Task: estimate the DFT (r2SCAN) result for Bi substituting for Ge in Pd2Ge (I4/mmm) (1 in 8).
Answer: substitution energy E_sub 1.4 eV

Task: estimate the DFT-PBEsol result for the GaAl4As2Sb3 (100) surface (I-4m2) (4.2 Å slab).
Answer: E_vac − E_CBM 4.0 eV

Task: estimate the DFT (r2SCAN) result for the ScPdAu4 (010) surface (C2/m) (4.3 Å slab).
Answer: work function 5.0 eV

Q: What does hybrid DFT (HSE06) give for CaYPt2 (Fm-3m)?
A: The density of states within about 0.2 eV of the Fermi energy is 0.380 states/eV per atom and the average electron speed at the Fermi level is 9.293 10⁵ m/s.

Q: What does SCAN give for a sheet of InAlS3?
A: The E_vac − E_CBM is 4.5 eV.

Task: estimate the DFT-PBEsol result for Y6AsSb5 (C2/m).
Answer: minimum optical phonon frequency ω_min at the Γ point (imaginary modes negative) 69.08 1/cm

Q: What does DFT-PBEsol give for the Mn2Fe3Al4 (10-10) surface (P-3m1) (3.5 Å slab)?
A: The calculated bandgap energy is 0.0 eV.

Q: What does r2SCAN+rVV10 give for the (010) surface of ScAlO3 (P21/m) (8.1 Å film)?
A: The valence band maximum below the vacuum level is 5.6 eV.

Q: What does SOGGA give for a neutral O vacancy (next to 3 In and 1 Mg) in MgCdIn4O8 (R3m) (28-atom cell, from the pure elements) (remark: doubtful: it includes the strain energy of another functional's geometry)?
A: The defect formation enthalpy ΔHf is 4.3 eV.

Task: estimate the DFT-PBEsol result for the Co5InAl4 (110) surface (P4/mmm) (4.0 Å slab).
Answer: magnetic moment 0.4 μ_B/atom

Q: What does HSE03 give for the Zr3Ti2N5 (110) surface (I4/mmm) (8.9 Å slab)?
A: The density of states within about 0.2 eV of the Fermi energy is 0.341 states/eV per atom.

Q: What does DFT-PBEsol give for a neutral vacant Ga site (VGa) (site 3 of 6) in Ga8N7P (Cm) (periodic cell with 32 atoms) (remark: doubtful)?
A: The net μ_spin per cell is 0.101 μ_B and the largest single-site spin moment (m_max) is 0.009 μ_B.

Q: What does DFT (LDA) give for the AgCu9 (110) surface (P4/mmm) (7.3 Å slab)?
A: The density of states within about 0.2 eV of the Fermi energy is 0.342 states/eV per atom.

Task: estimate the DFT (r2SCAN) result for the NbW4Mo2 (010) surface (Fmm2) (8.9 Å slab).
Answer: calculated bandgap energy 0.0 eV

Task: estimate the HSE06+D3(BJ) result for a sheet of Hf2TaSSe5 (Cm) (thickness 1 layer).
Answer: density of states within about 0.2 eV of the Fermi energy 0.260 states/eV per atom

Q: What does hybrid DFT (HSE06) give for Cl at the S position (ClS) (next to 1 Re and 2 W) in a sheet of TaWReS6 (1-in-30 replacement) (remark: doubtful)?
A: The E_vac − E_CBM is 4.3 eV.